CaIr2O6 (P-31m), (10-11) surface, 13.2 Å film by r2SCAN (remark: doubtful) -> net moment 0.22 μB per atom
Y12In3Al (P4/mmm), neutral In-on-Y antisite (site 5 of 5), 32-atom cell, from the pure elements by HSE06 (remark: doubtful: it includes the strain energy of another functional's geometry) -> defect formation energy -1.01 eV
Mg2CoRhSi (Pmc21) by PBEsol -> density of states within about 0.4 eV of the Fermi level 0.502 states/eV per atom, energy of mixing from Mg2Co2Si and Mg2Rh2Si in the P4/mbm structure 0.727 meV/atom
CuPbSrO3 (C2/c) by AM05 (remark: doubtful: it includes the strain energy of another functional's geometry) -> energy of mixing from Sr2CuO3 and Pb2CuO3 in the Immm structure -16.66 meV/atom